At the ωB97M-V/SMD//B3LYP-D4 level, the ScF2(H2O)-NHSc(OH)2(H2O) + H2O2(aq) Sc-N bond-cleavage step without O-O scission, on a cluster model of ScN (with 3 extra explicit water molecules and 1 M etchant, route where the new group first attaches to the metal) (remark: this method missed its lab check; the metal has fewer neighbors than in many solids, so may react far more easily than its film; the metal may hold too few waters; ωB97M-V's barriers on metals are below measured ones; forms with a further bridge, which can be much lower, were left out) shows an overall free-energy barrier ΔG‡ (25 °C, largest climb from the reactants or any earlier minimum) of 49.3 kJ/mol and a log₁₀(k_TST/s⁻¹) per bond (25 °C, [etchant] = 1 M) of 4.2.
At the ωB97M-V/SMD//B3LYP-D4 level, aqueous-phase Si–O bond cleavage by H2O in a Si(CH3)F2-OSiH3 cluster model of low-k organosilicate glass (in neat water with 3 additional explicit waters, associative route) (remark: this method missed its lab check) shows an overall free-energy barrier ΔG‡ (25 °C, largest climb from the reactants or any earlier minimum) of 73.8 kJ/mol and a log10 of the reaction rate per bond in 1/s from the Eyring equation for pure water at 25 °C of -0.1.
According to ωB97M-V/C-PCM//B3LYP-D4, the cleavage of the Si–N bond by aqueous HF2⁻ in the SiF3-NHCH3 cluster model of SiCN (3 extra explicit H2O, [etchant] = 1 M, associative pathway) (remark: this method missed its lab check; ωB97M-V's Si-N barriers are far below those from measured etch rates) has an overall free-energy barrier ΔG‡ (25 °C, largest climb from the reactants or any earlier minimum) of 52.5 kJ/mol and a log₁₀(k_TST/s⁻¹) per bond (25 °C, [etchant] = 1 M) of 3.6.
According to ωB97M-V/SMD//B3LYP-D4, the H2PO4⁻-induced splitting of the Si–N bond of the water-solvated silicon nitride cluster Si(NHSiH3)2(NH2)-NH2 (3 additional explicit H₂O, etchant at 1 mol L⁻¹, alternative pathway (associative) rather than the lowest found) (remark: this method missed its lab check; ωB97M-V's Si-N barriers are far below those from measured etch rates) has an overall free-energy barrier ΔG‡ (25 °C, largest climb from the reactants or any earlier minimum) of 33.5 kJ/mol.
According to PBE0-D3(BJ)/SMD//B3LYP-D4, the Ti(OH)3-NH2 + H3PO4 reaction in water (Ti–N cleavage, cluster model of an oxidized Ti nitride surface) (with 3 extra explicit water molecules and 1 M etchant, route where the new group first attaches to the metal) (remark: this method missed its lab check; the metal has fewer neighbors than in many solids, so may react far more easily than its film; the metal may hold too few waters; ωB97M-V's barriers on metals are below measured ones) has an overall free-energy barrier ΔG‡ (25 °C, largest climb from the reactants or any earlier minimum) of 48.4 kJ/mol and a log₁₀(k_TST/s⁻¹) per bond (25 °C, [etchant] = 1 M) of 4.3.
At the ωB97M-V/C-PCM//B3LYP-D4 level, the aqueous oxidation of the Si-H bond of Si(CH3)3-H (a cluster model of hydrogen-rich SiC or SiCO) by peracetic acid (concerted oxidation with 3 additional explicit waters, etchant concentration 1 mol L⁻¹) (remark: this method missed its lab check; B3LYP-D4 and ωB97M-V disagree, so the saddle may be misplaced; probably too high, as this functional overestimates saddles with a long O-O bond) shows an overall free-energy barrier ΔG‡ (25 °C, largest climb from the reactants or any earlier minimum) of 135.4 kJ/mol and a log₁₀(k_TST/s⁻¹) per bond (25 °C, [etchant] = 1 M) of -10.9.
According to ωB97M-V/SMD//B3LYP-D4, the aqueous cleavage of the Ge-Ge bond of GeH2-Ge on an edge of a ten-atom cage cut from germanium and capped with H, as on a (100) face (a cluster model of germanium) by water (extra explicit H2O: 3, medium: pure water, mechanism: direct with no adduct) (remark: this method missed its lab check; rough, as its top isn't a saddle; ωB97M-V's barriers for Ge and SiGe are far above those from measured etch rates) has an overall free-energy barrier ΔG‡ (25 °C, largest climb from the reactants or any earlier minimum) of 164.6 kJ/mol and a log10 of the reaction rate per bond in 1/s from the Eyring equation for pure water at 25 °C of -16.0.
According to DLPNO-CCSD(T)/CBS//B3LYP-D4 plus ωB97M-V/SMD solvation, Si-C bond cleavage of SiF3-CH=CH2 by OH⁻ (aq), a model cluster for low-k dielectric films, pristine or plasma-treated (3 extra explicit H2O, [etchant] = 1 M, associative pathway) (remark: this method missed its lab check) has an overall free-energy barrier ΔG‡ (25 °C, largest climb from the reactants or any earlier minimum) of 138.5 kJ/mol and a log₁₀(k_TST/s⁻¹) per bond (25 °C, [etchant] = 1 M) of -11.5.